At the PET-OMat-S (machine-learned potential) level, GaGe₂Bi (space group I4̄2d) shows a volume of 28.8 Å³/atom.